Computed values

Si0.5Ge0.5(100)-(2×1), with one Cl on each dimer atom, surface Si atom (bonded to Cl and 2 Ge, and to O of the adsorbate; 2.0 Å below the adsorbate-free surface's top heavy atom) beside reacted RuO4 (split into O2Ru (on Ge and Si), O (on Ge and Si) and O (on Si)), coverage 0.82 per nm² / HSE06 ΔSCF on r2SCAN+rVV10 geometries (remark: its lab check passed, but had no case like this; one random arrangement of the alloy; other products may be lower) / E<sub>B</sub>(Si 2p3/2) (adsorbate-free surface E<sub>vac</sub> = 0, calibrated to one experimental line) 106.72 eV / ΔBE(Si 2p3/2) vs. the substrate peak 1.28 eV
Si(100)-(2×1), with one NH2 and one H on each dimer, and every NH2 on the same side of the row, surface Si atom (bonded to N and 2 Si, and to O of the adsorbate; 1.6 Å below the adsorbate-free surface's top heavy atom) beside reacted N2O (split into N2 (with no bond to the surface) and O (on Si)), coverage 0.85 per nm² / PBEsol ΔSCF on r2SCAN+rVV10 geometries (remark: other products may be lower) / E<sub>B</sub>(Si 2p3/2) (adsorbate-free surface E<sub>vac</sub> = 0, calibrated to one experimental line) 104.66 eV / ΔBE(Si 2p3/2) vs. the substrate peak 1.27 eV